{"formula": "elemental silicon", "sg": "Fd-3m", "case": "Ag on Si's site at the 90° Shockley partial, Burgers vector 1/6⟨112⟩, line along ⟨110⟩, glide plane (111), core structure: glide set, with the double-period reconstruction, one defect per 15.4 Å of line", "xc": "r2SCAN meta-GGA", "remark": "this method missed its lab check", "binding energy to the dislocation (positive if they attract, Fermi level at mid-gap, charge -1 at the core and 0 in the bulk) [eV]": 1.32, "binding energy to the dislocation (positive if they attract, charge +1) [eV]": 1.14, "binding energy to the dislocation (positive if they attract, charge 0) [eV]": 1.11, "binding energy to the dislocation (positive if they attract, charge -1) [eV]": 1.48}
{"formula": "gallium(III) arsenide", "sg": "F-43m", "case": "P on As's site at the As core of the Lomer edge dislocation, Burgers vector 1/2⟨110⟩, line along ⟨110⟩, glide plane (001), core structure: 5/7 ring, one defect per 16.0 Å of line", "xc": "r2SCAN meta-GGA", "remark": "this method missed its lab check in Si; the clean dislocation would itself be charged; the crystal between the cell's cores is strongly sheared", "binding energy to the dislocation (positive if they attract, charge 0) [eV]": 0.30}
{"formula": "aluminium nitride", "sg": "P63mc", "case": "interstitial O at the perfect basal screw dislocation, Burgers vector 1/3⟨11-20⟩, line along ⟨11-20⟩, core structure: shuffle set, in the middle of a six-membered ring, one defect per 12.4 Å of line", "xc": "HSE06 on r2SCAN geometries", "remark": "the same calculation in r2SCAN missed its lab check in Si; the core shifts or is rebuilt, so it depends on the defects' spacing", "binding energy to the dislocation (positive if they attract, Fermi level 0.27 eV above the valence band) [eV]": 2.54, "binding energy to the dislocation (positive if they attract, Fermi level 5.28 eV above the valence band) [eV]": 1.45}
{"formula": "carborundum", "sg": "P63mc", "case": "P on Si's site at the C core of the Frank partial of vacancy type, 4H polytype, b = 1/4[0001], line direction ⟨11-20⟩, fault plane (0001), lowest-energy core found, one defect every 12.3 Å along the line", "xc": "r2SCAN meta-GGA", "remark": "this method missed its lab check in Si", "binding energy to the dislocation (positive if they attract, charge +1) [eV]": 0.62}